| crystal | symmetry | system | theory | remark | result |
|---|---|---|---|---|---|
| Mg₂ScZn₆ | P6/mmm | - | r²SCAN+D3(BJ)-ATM | - | average DOS within approximately ±0.2 eV of the Fermi level 0.454 states/eV per atom |
| Hf₂SnS₂Se₄ | P3m1 | uniaxial strain ε = +1% along [112̄0] | rVV10 | - | atomic volume 25.3 Å^3/atom |
| ordered Ti₀.₅Zr₁.₅Cu | P4mm | - | r2SCAN | - | lattice parameter a 3.152 Å; lattice constant c 11.03 Å; crystal density 6.802 g/cm3; average nearest-neighbor distance ⟨dNN⟩ 2.788 Å; mean separation ⟨d⟩ between titanium and its 13 closest neighbors 2.948 Å |
| TaBS | R3̄m | - | rVV10 | - | enthalpy of formation -0.94 eV per atom |
| CsRbCaCl₄ | I4mm | - | PBEsol | - | softest optical mode frequency at q = 0 (negative if unstable) 10.56 cm^-1; mean high-frequency relative permittivity 2.597; static refractive index n(0) averaged over directions 1.611; linear birefringence (e-ray index minus o-ray index) 0.003 |
| Heusler NbRu₂Al | - | uniaxial strain ε = +1.5% along [111] | SevenNet-0 (machine-learned potential) | - | E_strained − E_unstrained 0.277 meV atom⁻¹; σ_uniaxial (tensile > 0) 0.765 GPa |
| Pd₂AgGa | I4/mmm | - | PBEsol+DMFT | - | largest paramagnetic-state d-shell local moment at long times 0.005 μB; largest equal-time local magnetic moment of any d shell 0.686 μB; QP mass enhancement 1.017 |
| NiSn | P63/mmc | - | r2SCAN | without LO-TO splitting | highest-frequency Γ mode without LO–TO splitting 258 cm^-1 |